Calculated properties

Crystal  Symmetry  Functional  Remark  Heat of formation [eV atom⁻¹]
KLiZnTe2  No. 119  DFT-LDA  -  -0.86
Fe5Sn2Si  No. 65  r2SCAN meta-GGA  not the ground state; doubtful: it includes the strain energy of another functional's geometry  0.35
LiTlTiF6  P312  r2SCAN meta-GGA  -  -3.26
CsCdCoH6  No. 149  HSE06 hybrid DFT  -  -0.12
K2TaNbO6  No. 8  MACE-MPA-0 (machine-learned potential)  -  -2.71
Ge2Cd2STe3  No. 123  SCAN  doubtful: it includes the strain energy of another functional's geometry  -0.22
Ca4N2ClI  No. 166  DFT (PBEsol)  -  -1.51
Sc2InGaN4  Imm2  WC  doubtful: it includes the strain energy of another functional's geometry  -1.15